First-principles data

GaF₃ in amorphous form, reaction Ga* + 3 F* + 3 C2H6(g) → Ga vacancy + Ga(C2H5)3(g) + 3 HF(g) at a top Ga atom (originally bonded to 5 F), 1.39 nm² cell by RPBE//r2SCAN+rVV10 (remark: r2SCAN+rVV10 missed its lab check on which materials etch; one site of one small amorphous model) → energy change of the overall reaction per etched atom 4.85 eV
third transition state of the Hf-O cleavage reaction in the aqueous etching of HfO₂ by H₃PO₄ (modeled with the Hf(OH)₃-OHf(OH)₃ cluster), 4 further explicit waters, etchant at 1 mol/L, a path on which the metal first binds the new group; at this point: Hf-O breaks by ωB97M-V/SMD//B3LYP-D4 → Wiberg bond order (WBO) of the hafnium–oxygen bond to the leaving group 0.08, intrinsic atomic orbital partial charge on the central hafnium atom 1.79 e, IAO-derived partial atomic charge on the O being displaced -0.69 e
Cu(111) (clean surface), surface Cu atom (bonded to 9 Cu, and to N of the adsorbate; level with the adsorbate-free surface's top heavy atom) beside intact adsorbed Co(CO)3(NO), coverage 1.14 per nm² by RPBE ΔSCF on r2SCAN+rVV10 geometries (remark: its lab check passed, but had no case like this) → Cu 2p3/2 BE (vs. E_F, one-point calibration to experiment) 932.68 eV, E_B(Cu 2p3/2) − E_B(substrate Cu 2p3/2) -0.13 eV
SiFCH₃* → SiCH₃* + F* on the Ni/Si-terminated NiSi(010) surface (lattice parameters b < a < c) by RPBE//rev-vdW-DF2 (remark: not checked against measurements) → ΔE_r (each adsorbed species calculated separately) -0.37 eV
ordered Hf₀.₅Zr₀.₅O₂ (Pc), carbon replacing oxygen, polar orthorhombic phase, Hf and Zr in alternate (001) planes, charge +3, at a 4-fold site of O, C1 symmetry, local vibrational mode: the highest of 2 by RPBE at r2SCAN's lattice (remark: its lab check passed, but had no case like this) → mode frequency (harmonic) 1024 cm-1
vanadium aluminum carbide (V₂AlC) (P6₃/mmc), vacancy-mediated migration of tin, on Al's site, paired with a vacancy of Al by r2SCAN meta-GGA (remark: not checked against measurements; activation energies built on it missed their lab check) → migration barrier within the (001) plane 0.85 eV, highest saddle-point energy for solute jumps, relative to the most stable solute–vacancy pair 0.63 eV
RuSi (Pm-3m), free-standing 1.77 nm thick (111) film, 21 atomic layers, both faces Si-terminated, 300 K, current along [10-1] by r2SCAN meta-GGA (remark: not checked against measurements) → ballistic conductance per unit width at E − E_F = -0.1 eV 11.0 G₀/nm
titanium aluminum nitride (Ti₂AlN) (P6₃/mmc), vacancy-mediated migration of calcium, on Al's site, paired with a vacancy of Al by RPBE on r2SCAN geometries (remark: the same calculation in r2SCAN missed its lab check) → activation energy of diffusion at a fixed vacancy concentration 0.52 eV
zinc oxide (ZnO), defect pair of silver replacing zinc and fluorine replacing oxygen, charge 0, atom: Ag with 3 O at 2.23 Å and 1 F at 2.55 Å, part of the defect by r2SCAN meta-GGA → ground-state q_Bader(Ag) 0.55 e
5-atom Mg cluster supported on H-covered Ru(0001) (one full layer of H, all in fcc hollows), unreacted with the surface by r2SCAN+rVV10 (remark: this method missed its lab check) → heaped or upright form energy, taken relative to the flat-lying form 0.69 eV
monoclinic ZrO₂ (P2₁/c), lithium replacing zirconium, charge -2, spin 1/2, about C1 symmetry, nucleus: Zr with 7 O at 2.05 to 2.25 Å, 2.23 Å from the atom with the most spin by PBEsol on HSE06 geometries (remark: this charge is never the stable one) → ⁹¹Zr nuclear quadrupole coupling constant (NQCC) -24.3 MHz, atomic spin population (Voronoi partitioning) -0.013 electrons
vapor-phase ligand metathesis of WH(O)F₃ with BH₃ giving WH₂(O)F₂ and BH₂F by ωB97M-V//ωB97X-D3(BJ) (remark: not checked against measurements) → H(TS) − ΣH(isolated starting reactants) at 298 K for step 2 of 2 on the singlet path -50.4 kJ mol⁻¹
W(110) (clean surface), surface W atom (bonded to 10 W, and to O and C of the adsorbate; 0.1 Å above the adsorbate-free surface's top heavy atom; one of 2 alike) beside intact adsorbed tricarbonyl(1,3-cyclohexadiene)ruthenium, coverage 0.88 per nm² by r2SCAN ΔSCF on r2SCAN+rVV10 geometries (remark: its lab check passed, but had no case like this; partly dissociated, with a bond stretched by over 18%) → W 4f7/2 BE (vs. E_F, one-point calibration to experiment) 31.59 eV, E_B(W 4f7/2) − E_B(substrate W 4f7/2) 0.20 eV, W 4f7/2 initial-state shift vs. the substrate line 0.32 eV, core-hole screening contribution to the W 4f7/2 BE shift relative to the substrate signal -0.12 eV
SiH₃(NiPr₂) on the fully Si–H terminated Si(110) surface, coverage 0.80 per nm², intact by HSE06-D3//r2SCAN+rVV10 (remark: not checked against measurements) → energy of adsorption, negative when adsorption is favorable -0.55 eV
reactant complex of the gas-phase silylation Ni(tmeda)Cl2 + SiHCl3 → Ni(SiCl3)(tmeda)Cl + HCl, triplet; tmeda: tetramethylethylenediamine by ωB97M-V//ωB97X-D3(BJ) (remark: not checked against measurements) → ΔH(298 K) relative to separated reactants -24.7 kJ mol⁻¹
pristine (101̄0) face of AlN, ordered monolayer of the amine C18H39N (R-NH2 → RNH2*, R = octadecyl), 4.32 molecules per nm², 2 per cell by BEEF-vdW on rev-vdW-DF2 geometries (remark: this kind of calculation missed its lab check; such changes were mostly too negative; protons moved, so the layer isn't quite the equation's product) → coating-induced vacuum level shift without band bending -0.35 eV
H-covered Nb(110) at a coverage of 19.6 H atoms/nm², starting from the clean surface, reaction 1/2 H2(g) → H(surface), 0.92 nm² cell by RPBE//r2SCAN+rVV10 (remark: r2SCAN+rVV10 missed its lab check) → average ΔE of reaction over the coverage range from zero to the present coverage -0.63 eV, ΔE_r averaged over the coverage interval starting at 13.0 nm⁻² and ending at this coverage -0.29 eV
O-covered Ir(111) (0.25 ML, fcc sites, 2×2), surface O atom (bonded to 3 Ir, and to Si of the adsorbate; 0.3 Å above the adsorbate-free surface's top heavy atom) beside intact adsorbed SiBr4, coverage 0.98 per nm² by r2SCAN ΔSCF on r2SCAN+rVV10 geometries (remark: its lab check passed, but had no case like this; at best metastable, as a reacted form is lower) → O 1s BE (vs. E_F, one-point calibration to experiment) 530.24 eV
In-site W near the a-HfO₂/a-In₃GaZn₂O₈ interface, 0.7 Å into the amorphous In3GaZn2O8 from interface 2, at a site bonded to 6 O by r2SCAN meta-GGA (remark: one site in one model; shallow levels aren't counted; includes a wider rearrangement of the stack) → Fermi-level-independent charge state in the band gap of amorphous In₃GaZn₂O₈ 3 e
second transition state for Si–O bond breaking in SiO₂ wet etching by aqueous F⁻ (cluster model Si(OH)F₂-OSiH₃), 4 further explicit waters, etchant at 1 mol/L, associative path; at this point: Si-O forms by ωB97M-V/SMD//B3LYP-D4 → Wiberg bond order (WBO) of the silicon–oxygen bond to the leaving group 0.65, intrinsic atomic orbital partial charge on the central silicon atom 1.97 e, IAO-derived partial atomic charge on the O being displaced -1.03 e, WBI(Si–O, forming) 0.10
magnesium oxide (MgO), defect pair of gallium replacing magnesium and a magnesium-site vacancy, charge -1, atom: Ga with 6 O at 1.96 to 2.14 Å, part of the defect by PBEsol ΔSCF on r2SCAN geometries (remark: such values missed their lab check, which had only other elements) → Ga 2p binding energy minus that of gallium substituting for magnesium in charge state +1 -0.81 eV
bixbyite In₂O₃ (Ia3̄), defect pair of magnesium replacing indium and tungsten replacing indium, charge +2, on the In site with 6 O at 2.18 Å and the In site with 6 O at 2.13 to 2.23 Å, atom: O with 1 W at 1.85 Å and 2 In at 2.29 to 2.42 Å, 1.9 Å from the defect by PBEsol ΔSCF on r2SCAN geometries (remark: such values missed their lab check) → O 1s XPS chemical shift relative to the defect-free host 1.45 eV
ZrAl3 (I4/mmm), D023 structure, in shear on (001) along [110], other stresses relaxed by GGA-PBEsol → Cauchy shear stress τ under 1.4% shear deformation 1.24 GPa, Cauchy shear stress τ under 3.5% shear deformation 3.08 GPa, Cauchy shear stress τ under 7% shear deformation 6.01 GPa, Cauchy shear stress τ under 10.5% shear deformation 8.59 GPa, Cauchy shear stress τ under 14% shear deformation 10.8 GPa, Cauchy shear stress τ under 17.5% shear deformation 12.5 GPa
reaction Cu(hfac)(cod)* → Cu(cyclo[CCH2CH2CHCHCH2CH2CH])(hfac)* + H* on Al-terminated θ-CuAl2(001), cod: 1,5-cyclooctadiene, hfac: hexafluoroacetylacetonate by harmonic transition-state theory on optB88-vdW//rev-vdW-DF2 (remark: the same calculation in rev-vdW-DF2 missed its lab check on barriers; a lower path, on which other bonds change too, may exist; it probably has a faster way to split) → log10 γ at 300 °C, γ = reaction probability per gas-surface collision 0.0